r2SCAN ΔSCF predicts that an Al atom (bonded to 4 O at 1.78 to 1.90 Å and 1 Mo at 3.14 Å; 2.2 Å from the defect's centre; 2.4 Å into the amorphous Al2O3 from the electrode's outer plane) at an O vacancy (1.2 Å outside the electrode's outer plane) in a stack of Mo(110)/a-Al2O3/Mo(110) MIM structure with 6.2 added oxygen atoms per nm² (remark: atoms' shifts narrowly missed their lab check; one small model of the interface; the stack has a lower, rebuilt form; the oxide's binding energies are probably too high) has an Al 2p BE (vs. E_F, calibrated to one measured line) of 74.27 eV.